Calculated properties

monoclinic Ga2O3, substitutional Tc on the Ga site, charge +1, spin 3/2, on the Ga site with 6 O at a mean 2.00 Å, about Cs symmetry, nucleus: Tc with 6 O at 1.97 to 2.05 Å, part of the defect and with the most spin by PBEsol on HSE06 geometries → net spin on the atom (in its Voronoi cell) 2.251 electrons
diamond cubic Si [Fd-3m], B on Si's site next to Se on Si's site, charge 0, spin 1/2, about Cs symmetry, nucleus: Si with 4 Si at 2.36 Å, 5.85 Å from the atom with the most spin, mean of 4 alike by r2SCAN on HSE06 geometries (remark: probably depends on the cell's size) → net spin on the atom (in its Voronoi cell) 0.006 electrons
ZrSiO4 [I4_1/amd, No. 141], V_O–La_Zr pair, charge -2, spin 1/2, about Cs symmetry, nucleus: Si with 3 O at 1.69 to 1.72 Å, 3.03 Å from the atom with the most spin by hybrid DFT (HSE06) → net spin on the atom (in its Voronoi cell) 0.100 electrons, net s spin on the atom (in its PAW sphere) 0.013 electrons, net p spin on the atom (in its PAW sphere) 0.008 electrons, net d spin on the atom (in its PAW sphere) 0.010 electrons
monoclinic ZrO2 [P21/c], F on O's site next to F on O's site, charge +1, spin 1/2, on the O site with 3 Zr at a mean 2.09 Å and the O site with 3 Zr at a mean 2.09 Å, about C1 symmetry, nucleus: Zr with 7 O at 2.05 to 2.25 Å, 3.34 Å from the atom with the most spin by r2SCAN on HSE06 geometries → net spin on the atom (in its Voronoi cell) 0.037 electrons
monoclinic HfO2 [P21/c], Nb on Hf's site next to Sc on Hf's site, charge +1, spin 1/2, about C1 symmetry, nucleus: Sc with 7 O at 2.12 to 2.28 Å, part of the defect, 2.19 Å from the atom with the most spin by hybrid DFT (HSE06) → net spin on the atom (in its Voronoi cell) -0.007 electrons, net s spin on the atom (in its PAW sphere) -0.001 electrons, net p spin on the atom (in its PAW sphere) -0.002 electrons, net d spin on the atom (in its PAW sphere) -0.008 electrons
alpha-Al2O3 [R-3c, No. 167], Cl_O–Ca_Al pair, charge +1, spin 1/2, about C1 symmetry, nucleus: Al with 6 O at 1.85 to 1.97 Å, 1.87 Å from the atom with the most spin by DD-PBE0 on HSE06 geometries → net spin on the atom (in its Voronoi cell) -0.005 electrons
sinoite (Si2N2O), Sc_Si, charge +1, spin 1, about C1 symmetry, nucleus: Si with 1 O at 1.59 Å and 3 N at 1.70 to 1.73 Å, 4.38 Å from the atom with the most spin by DD-PBE0 on HSE06 geometries → net spin on the atom (in its Voronoi cell) -0.004 electrons
tetragonal SrTiO3 [I4/mcm, No. 140], Ru_Ti, charge -1, spin 1/2, about C4h symmetry, nucleus: Ti with 6 O at 1.90 to 1.99 Å, 3.88 Å from the atom with the most spin, mean of 4 alike by PBEsol on HSE06 geometries (remark: some of the distortion may be the host's own) → net spin on the atom (in its Voronoi cell) 0.007 electrons
4H-SiC [P6_3mc, No. 186], S_C–S_C pair, 4H polytype, charge +1, spin 1/2, on the hexagonal site of C and the quasi-cubic site of C, about Cs symmetry, nucleus: Si with 4 C at 1.88 to 1.89 Å, 2.73 Å from the atom with the most spin, mean of 2 alike by DD-PBE0 on HSE06 geometries → net spin on the atom (in its Voronoi cell) 0.052 electrons
cubic diamond (C), Rh_C, charge 0, spin 1/2, about C3v symmetry, nucleus: C with 4 C at 1.52 to 1.55 Å, 2.26 Å from the atom with the most spin, mean of 3 alike by r2SCAN on HSE06 geometries → net spin on the atom (in its Voronoi cell) 0.029 electrons
cassiterite (SnO2), Os_Sn, charge +1, spin 3/2, about D2h symmetry, nucleus: Sn with 6 O at 2.05 to 2.12 Å, 3.72 Å from the atom with the most spin, mean of 4 alike by hybrid DFT (HSE06) → net spin on the atom (in its Voronoi cell) 0.003 electrons, net s spin on the atom (in its PAW sphere) 0.001 electrons, net p spin on the atom (in its PAW sphere) 0.001 electrons, net d spin on the atom (in its PAW sphere) 0.002 electrons, net f spin on the atom (in its PAW sphere) 0.001 electrons
ordered Hf0.5Zr0.5O2 [Pc, No. 7], V_O–La_Hf pair, polar orthorhombic phase, Hf and Zr in alternate (001) planes, charge -2, spin 1/2, on the O site with 2 Hf and 1 Zr at a mean 2.11 Å, about C1 symmetry, nucleus: Hf with 6 O at 2.06 to 2.27 Å, 3.36 Å from the atom with the most spin by hybrid DFT (HSE06) → net spin on the atom (in its Voronoi cell) 0.096 electrons, net p spin on the atom (in its PAW sphere) 0.001 electrons, net d spin on the atom (in its PAW sphere) 0.066 electrons
zircon-type HfSiO4, Si_Hf–Si_Hf pair, charge +1, spin 1/2, about C1 symmetry, nucleus: Si with 4 O at 1.59 to 1.68 Å, part of the defect, 3.97 Å from the atom with the most spin by r2SCAN on HSE06 geometries → net spin on the atom (in its Voronoi cell) 0.000 electrons
AlN, V_N–Y_Al pair, charge 0, spin 1/2, about Cs symmetry, nucleus: Al with 3 N at 1.86 to 1.93 Å, 2.98 Å from the atom with the most spin, mean of 2 alike by PBEsol on HSE06 geometries → net spin on the atom (in its Voronoi cell) 0.085 electrons
α-quartz SiO2 [P3221], Ga on Si's site next to Ge on Si's site, charge +1, spin 1, about C1 symmetry, nucleus: Si with 4 O at 1.58 to 1.70 Å, 3.57 Å from the atom with the most spin by r2SCAN on HSE06 geometries → net spin on the atom (in its Voronoi cell) -0.017 electrons
hexagonal La2O3 [P-3m1], Mn on La's site, charge 0, spin 2, about C1 symmetry, nucleus: La with 7 O at 2.35 to 2.73 Å, 3.38 Å from the atom with the most spin, mean of 2 alike by r2SCAN on HSE06 geometries → net spin on the atom (in its Voronoi cell) 0.002 electrons